| Compound | Case | Functional | Remark | Result |
|---|---|---|---|---|
| non-crystalline In-Ga oxide of metal composition In:Ga = 1:2 | Ga atom (bonded to 5 O; 3.91 Å from the defect) at an O vacancy (charge +2; the missing O was bonded to 3 In and 1 Ga; nearest metals In at 2.3 Å, In at 2.3 Å, Ga at 2.5 Å, In at 2.9 Å and Ga at 3.6 Å) | r2SCAN | such values missed their lab check; a learned potential made the glass; includes a lasting rearrangement of the glass | ⁷¹Ga quadrupolar coupling constant C_Q -21.4 MHz; electric-field-gradient (EFG) asymmetry η 0.19 |
| amorphous-phase Ga$_{2}$O$_{3}$ | Ga atom (bonded to 5 O; 3.63 Å from the defect) at an O vacancy holding two H (charge +2; as one H on metal and a hydroxyl; the missing O was bonded to 3 Ga; nearest metals Ga at 1.8 Å, Ga at 1.8 Å, Ga at 2.3 Å, Ga at 2.9 Å and Ga at 3.3 Å) | r2SCAN | such values missed their lab check; a learned potential made the glass | ⁷¹Ga quadrupolar coupling constant C_Q 18.9 MHz; electric-field-gradient (EFG) asymmetry η 0.59 |
| non-crystalline Ga-Zn oxide of metal composition Ga:Zn = 5:1 | Ga atom (bonded to 5 O; 2.52 Å from the defect) at interstitial H (charge -1; as a hydroxyl; nearest metals Ga at 2.2 Å, Zn at 2.5 Å, Ga at 2.5 Å, Ga at 2.7 Å and Ga at 3.1 Å) | HSE06 on r2SCAN geometries | such values missed their lab check; a learned potential made the glass; metals trap two of the electrons; includes a lasting rearrangement of the glass | ⁷¹Ga quadrupolar coupling constant C_Q -23.2 MHz |
| amorphous multicomponent oxide with In, Ga and Zn cations in a mole ratio of 3:2:1 | Ga atom (bonded to 4 O; 3.86 Å from the defect) at an O vacancy with one H 2.3 Å away (charge -1; as H on metal; the missing O was bonded to 2 In and 2 Ga; the metals nearest to the vacant site are In at 1.8 Å, Ga at 2.2 Å, In at 2.4 Å, Ga at 2.4 Å and In at 2.8 Å) | HSE06 on r2SCAN geometries | such values missed their lab check; a learned potential made the glass; metals trap two of the electrons, and in HSE06 such forms are almost never as stable as charge +1 | ⁷¹Ga quadrupolar coupling constant C_Q -16.1 MHz |
| non-crystalline Ga-Zn oxide of metal composition Ga:Zn = 1:2 | Ga atom (bonded to 4 O at 1.82 to 1.92 Å) (the higher in coupling of 2 such), non-defective cell, melt-quench realization 6 | HSE06 on r2SCAN geometries | such values missed their lab check; a learned potential made the glass | ⁷¹Ga quadrupolar coupling constant C_Q 15.5 MHz |
| amorphous multicomponent oxide with In, Ga and Zn cations in a mole ratio of 1:2:1 | Ga atom (bonded to 4 O; 2.40 Å from the defect) at an O vacancy holding two H (charge +2; as one H on metal and a hydroxyl; the missing O was bonded to 1 In, 1 Ga and 1 Zn; nearest metals Zn at 1.9 Å, Ga at 2.1 Å, In at 2.9 Å, Ga at 3.3 Å and Ga at 3.3 Å) | r2SCAN | such values missed their lab check; a learned potential made the glass | ⁷¹Ga quadrupolar coupling constant C_Q 29.0 MHz; electric-field-gradient (EFG) asymmetry η 0.32 |
| amorphous multicomponent oxide with In, Ga and Zn cations in a mole ratio of 1:1:2 | Ga atom (with a share of the trapped electrons; neighbours O at 1.89, 1.91 and 1.92 Å; nearest metal Zn at 2.45 Å; 3.36 Å from the defect) at interstitial H (charge -1; as a hydroxyl; nearest metals Zn at 2.5 Å, Zn at 2.6 Å, Ga at 2.7 Å, In at 2.9 Å and Zn at 3.0 Å) | r2SCAN | such values missed their lab check; a learned potential made the glass; metals trap two of the electrons, and in HSE06 such forms are almost never as stable as charge +1; includes a lasting rearrangement of the glass | ⁷¹Ga quadrupolar coupling constant C_Q -20.6 MHz; electric-field-gradient (EFG) asymmetry η 0.35 |
| amorphous In-Ga oxide (In:Ga = 1:5) | Ga atom (bonded to 4 O; 3.03 Å from the defect) at interstitial H (charge -1; as H on metal; nearest metals Ga at 1.5 Å, Ga at 3.0 Å, Ga at 3.0 Å, Ga at 3.2 Å and Ga at 3.3 Å) | r2SCAN | such values missed their lab check; a learned potential made the glass; usually not the lowest form at this charge | ⁷¹Ga quadrupolar coupling constant C_Q -22.9 MHz; electric-field-gradient (EFG) asymmetry η 0.79 |